Simulation summary

Compound; Symmetry; Theory; Result
C7H3Cl2N; C2/m; r2SCAN+rVV10; "K/μ 2.60; longitudinal speed of sound 3.22 km/s; v_t 1.63 km/s; average sound speed v_avg 1.82 km/s; Debye temperature (Θ_D) 232 K; amorphous limit of the lattice thermal conductivity 0.66 W/(m K)"
ZrS3; Cmcm; r2SCAN+rVV10; "occupation n_4d per Zr atom 2.7; occupation n_3p per S atom 4.4; occupied S 3p band center relative to the valence band maximum -2.92 eV"
C2H10F10N2Np2; C2/c; r2SCAN+rVV10; net magnetic moment μ 0.12 μB per atom
CoNi; R-3m; DFT (r2SCAN); "absorption cross section per unit volume of a small sphere in water from 400 to 700 nm 12 μm²/μm³; absorption cross section per unit volume of a small sphere in water from 700 to 1350 nm 3.5 μm²/μm³"